DFT results

SrAlSi (P-6m2); PBEsol + Boltzmann transport with electron-phonon scattering (remark: the same calculation in r2SCAN missed its lab check); phonon-limited electrical resistivity along a at 295 K: 36.7 uOhm cm; phonon-limited electrical resistivity along c at 295 K: 101 uOhm cm; phonon-limited ρ (295 K, from direction-averaged σ): 46.6 uOhm cm; λ_mfp at 295 K, from ρλ/ρ_e-ph: 3.78 nm
L21 Cu2ZrAl; PBEsol + Boltzmann transport (remark: the same calculation in r2SCAN missed its lab check); intrinsic (phonon-limited) resistivity ρ at 295 K: 17.4 uOhm cm; intrinsic (phonon-limited) resistivity ρ at 373 K: 22.3 uOhm cm; intrinsic (phonon-limited) resistivity ρ at 673 K: 40.4 uOhm cm
γ2′-AuCd; r2SCAN + Boltzmann transport (remark: this method missed its lab check); phonon-limited electrical resistivity along a at 295 K: 6.83 uOhm cm; b-axis phonon-limited resistivity at 295 K: 8.27 uOhm cm; phonon-limited electrical resistivity along c at 295 K: 8.12 uOhm cm; orientationally averaged phonon-limited resistivity at 295 K: 7.69 uOhm cm
nickel monoboride (#63); PBEsol + Boltzmann transport (remark: the same calculation in r2SCAN missed its lab check); phonon-limited electrical resistivity along a at 295 K: 12.3 uOhm cm; b-axis phonon-limited resistivity at 295 K: 9.73 uOhm cm; phonon-limited electrical resistivity along c at 295 K: 8.22 uOhm cm; orientationally averaged phonon-limited resistivity at 295 K: 9.80 uOhm cm
Li2AuSn (#216); PBEsol + Boltzmann transport with electron-phonon scattering (remark: the same calculation in r2SCAN missed its lab check); intrinsic (phonon-limited) resistivity ρ at 295 K: 9.77 uOhm cm; λ_mfp at 295 K, from ρλ/ρ_e-ph: 12.1 nm
Ni5Ga3 (#65), c < a < b setting; r2SCAN + Boltzmann transport with electron-phonon scattering (remark: this method missed its lab check); phonon-limited electrical resistivity along a at 295 K: 11.4 uOhm cm; b-axis phonon-limited resistivity at 295 K: 16.5 uOhm cm; phonon-limited electrical resistivity along c at 295 K: 12.9 uOhm cm; phonon-limited ρ (295 K, from direction-averaged σ): 13.3 uOhm cm; λ_mfp at 295 K, from ρλ/ρ_e-ph: 9.77 nm
L12 TaRh3 (Pm-3m); r2SCAN + Boltzmann transport with electron-phonon scattering (remark: this method missed its lab check); intrinsic (phonon-limited) resistivity ρ at 295 K: 8.28 uOhm cm; λ_mfp at 295 K, from ρλ/ρ_e-ph: 12.1 nm
Sm-type lithium metal; PBEsol + Boltzmann transport; phonon-limited electrical resistivity along a at 295 K: 10.3 uOhm cm; phonon-limited electrical resistivity along c at 295 K: 9.74 uOhm cm; orientationally averaged phonon-limited resistivity at 295 K: 10.1 uOhm cm
thallium monosulfide (#166); RPBE + Boltzmann transport with electron-phonon scattering (remark: the same calculation in r2SCAN missed its lab check; without dispersion, so weakly bound layers or chains may lie too far apart; it has a gap, or nearly one, in some functional, so may be no metal; may not be converged); phonon-limited electrical resistivity along a at 295 K: 866 uOhm cm; phonon-limited electrical resistivity along c at 295 K: 241 uOhm cm; phonon-limited ρ (295 K, from direction-averaged σ): 464 uOhm cm; λ_mfp at 295 K, from ρλ/ρ_e-ph: 8.93 nm
Mg2Cu3Si (P63/mmc); r2SCAN + Boltzmann transport (remark: this method missed its lab check); phonon-limited electrical resistivity along a at 295 K: 10.0 uOhm cm; phonon-limited electrical resistivity along c at 295 K: 4.35 uOhm cm; orientationally averaged phonon-limited resistivity at 295 K: 6.99 uOhm cm
ScAu2 (I4/mmm); RPBE + Boltzmann transport with electron-phonon scattering (remark: the same calculation in r2SCAN missed its lab check); phonon-limited electrical resistivity along a at 295 K: 10.5 uOhm cm; phonon-limited electrical resistivity along c at 295 K: 10.7 uOhm cm; phonon-limited ρ (295 K, from direction-averaged σ): 10.6 uOhm cm; λ_mfp at 295 K, from ρλ/ρ_e-ph: 15.5 nm
NbRh3 (#194); r2SCAN with spin–orbit coupling + Boltzmann transport (remark: the same calculation in r2SCAN missed its lab check); phonon-limited electrical resistivity along a at 295 K: 11.5 uOhm cm; phonon-limited electrical resistivity along c at 295 K: 10.8 uOhm cm; orientationally averaged phonon-limited resistivity at 295 K: 11.3 uOhm cm
WAlB (Cmcm); PBEsol + Boltzmann transport (remark: the same calculation in r2SCAN missed its lab check); phonon-limited electrical resistivity along a at 295 K: 11.6 uOhm cm; b-axis phonon-limited resistivity at 295 K: 53.7 uOhm cm; phonon-limited electrical resistivity along c at 295 K: 19.9 uOhm cm; orientationally averaged phonon-limited resistivity at 295 K: 19.3 uOhm cm
SrSn (#63), c < a < b setting; r2SCAN + Boltzmann transport with electron-phonon scattering (remark: this method missed its lab check); phonon-limited electrical resistivity along a at 295 K: 39.8 uOhm cm; b-axis phonon-limited resistivity at 295 K: 96.6 uOhm cm; phonon-limited electrical resistivity along c at 295 K: 30.9 uOhm cm; phonon-limited ρ (295 K, from direction-averaged σ): 44.2 uOhm cm; λ_mfp at 295 K, from ρλ/ρ_e-ph: 8.97 nm
delta′-Al3Li; RPBE + Boltzmann transport with electron-phonon scattering (remark: the same calculation in r2SCAN missed its lab check); intrinsic (phonon-limited) resistivity ρ at 295 K: 5.04 uOhm cm; λ_mfp at 295 K, from ρλ/ρ_e-ph: 16.2 nm
L12 NbRu3 (#221); PBEsol + Boltzmann transport (remark: the same calculation in r2SCAN missed its lab check; the mean free path is too short for Boltzmann transport to be reliable); intrinsic (phonon-limited) resistivity ρ at 295 K: 11.9 uOhm cm; intrinsic (phonon-limited) resistivity ρ at 373 K: 15.4 uOhm cm; intrinsic (phonon-limited) resistivity ρ at 673 K: 28.8 uOhm cm
B2 RhAl (Pm-3m); r2SCAN + Boltzmann transport (remark: this method missed its lab check); intrinsic (phonon-limited) resistivity ρ at 295 K: 4.09 uOhm cm; intrinsic (phonon-limited) resistivity ρ at 373 K: 5.40 uOhm cm; intrinsic (phonon-limited) resistivity ρ at 673 K: 10.2 uOhm cm
Li2PdIn (#216); r2SCAN + Boltzmann transport with electron-phonon scattering (remark: this method missed its lab check); intrinsic (phonon-limited) resistivity ρ at 295 K: 8.30 uOhm cm; λ_mfp at 295 K, from ρλ/ρ_e-ph: 10.9 nm
L12 NbZn3; r2SCAN + Boltzmann transport with electron-phonon scattering (remark: this method missed its lab check); intrinsic (phonon-limited) resistivity ρ at 295 K: 11.5 uOhm cm; λ_mfp at 295 K, from ρλ/ρ_e-ph: 13.0 nm
hcp lead (#194); r2SCAN + Boltzmann transport with electron-phonon scattering (remark: the phonons aren't converged); phonon-limited electrical resistivity along a at 295 K: 27.6 uOhm cm; phonon-limited electrical resistivity along c at 295 K: 24.9 uOhm cm; phonon-limited ρ (295 K, from direction-averaged σ): 26.6 uOhm cm; λ_mfp at 295 K, from ρλ/ρ_e-ph: 3.22 nm
molybdenum (#229); PBEsol + Boltzmann transport with electron-phonon scattering; intrinsic (phonon-limited) resistivity ρ at 295 K: 5.19 uOhm cm; λ_mfp at 295 K, from ρλ/ρ_e-ph: 11.3 nm
Heusler ScNi2Sn (Fm-3m); r2SCAN + Boltzmann transport with electron-phonon scattering (remark: this method missed its lab check); intrinsic (phonon-limited) resistivity ρ at 295 K: 43.8 uOhm cm; λ_mfp at 295 K, from ρλ/ρ_e-ph: 2.96 nm
CsCl-type TiRe; RPBE + Boltzmann transport with electron-phonon scattering (remark: the same calculation in r2SCAN missed its lab check); intrinsic (phonon-limited) resistivity ρ at 295 K: 6.66 uOhm cm; λ_mfp at 295 K, from ρλ/ρ_e-ph: 9.61 nm
RuSb (Pnma); r2SCAN + Boltzmann transport (remark: this method missed its lab check; the mean free path is too short for Boltzmann transport to be reliable); phonon-limited electrical resistivity along a at 295 K: 99.1 uOhm cm; b-axis phonon-limited resistivity at 295 K: 35.4 uOhm cm; phonon-limited electrical resistivity along c at 295 K: 70.7 uOhm cm; orientationally averaged phonon-limited resistivity at 295 K: 57.2 uOhm cm
Pt2Mo-type VNi2, lattice parameters a < b < c; PBEsol + Boltzmann transport with electron-phonon scattering (remark: the same calculation in r2SCAN missed its lab check); phonon-limited electrical resistivity along a at 295 K: 9.02 uOhm cm; b-axis phonon-limited resistivity at 295 K: 12.2 uOhm cm; phonon-limited electrical resistivity along c at 295 K: 38.1 uOhm cm; phonon-limited ρ (295 K, from direction-averaged σ): 13.7 uOhm cm; λ_mfp at 295 K, from ρλ/ρ_e-ph: 4.88 nm
Mo2CoB2 (#71); r2SCAN with spin–orbit coupling + Boltzmann transport (remark: the same calculation in r2SCAN missed its lab check); phonon-limited electrical resistivity along a at 295 K: 21.1 uOhm cm; b-axis phonon-limited resistivity at 295 K: 16.4 uOhm cm; phonon-limited electrical resistivity along c at 295 K: 27.1 uOhm cm; orientationally averaged phonon-limited resistivity at 295 K: 20.6 uOhm cm
B2 LaMg; PBEsol + Boltzmann transport with electron-phonon scattering (remark: the same calculation in r2SCAN missed its lab check); intrinsic (phonon-limited) resistivity ρ at 295 K: 40.2 uOhm cm; λ_mfp at 295 K, from ρλ/ρ_e-ph: 3.61 nm
NiAs-type PtBi (P63/mmc); r2SCAN + Boltzmann transport (remark: this method missed its lab check); phonon-limited electrical resistivity along a at 295 K: 10.2 uOhm cm; phonon-limited electrical resistivity along c at 295 K: 15.0 uOhm cm; orientationally averaged phonon-limited resistivity at 295 K: 11.4 uOhm cm
CaSn (#63), c < a < b setting; RPBE + Boltzmann transport with electron-phonon scattering (remark: the same calculation in r2SCAN missed its lab check); phonon-limited electrical resistivity along a at 295 K: 38.0 uOhm cm; b-axis phonon-limited resistivity at 295 K: 69.4 uOhm cm; phonon-limited electrical resistivity along c at 295 K: 34.1 uOhm cm; phonon-limited ρ (295 K, from direction-averaged σ): 42.8 uOhm cm; λ_mfp at 295 K, from ρλ/ρ_e-ph: 6.50 nm
Cu3Au-type ScPt3; RPBE + Boltzmann transport with electron-phonon scattering (remark: the same calculation in r2SCAN missed its lab check); intrinsic (phonon-limited) resistivity ρ at 295 K: 18.1 uOhm cm; λ_mfp at 295 K, from ρλ/ρ_e-ph: 5.68 nm
Cr3Si-type Mo3Al; PBEsol + Boltzmann transport (remark: the same calculation in r2SCAN missed its lab check); intrinsic (phonon-limited) resistivity ρ at 295 K: 19.0 uOhm cm; intrinsic (phonon-limited) resistivity ρ at 373 K: 25.0 uOhm cm; intrinsic (phonon-limited) resistivity ρ at 673 K: 48.0 uOhm cm
TiCu3 (#59), a < c < b; r2SCAN + Boltzmann transport with electron-phonon scattering (remark: this method missed its lab check); phonon-limited electrical resistivity along a at 295 K: 34.9 uOhm cm; b-axis phonon-limited resistivity at 295 K: 19.5 uOhm cm; phonon-limited electrical resistivity along c at 295 K: 42.4 uOhm cm; phonon-limited ρ (295 K, from direction-averaged σ): 29.0 uOhm cm; λ_mfp at 295 K, from ρλ/ρ_e-ph: 4.09 nm